First-principles data

r2SCAN+rVV10 gives KSmTe2 in R-3m an enthalpy of formation of -1.67 eV per atom.
r2SCANh gives KAg7B24O40 in P1 an enthalpy of formation of -2.25 eV per atom.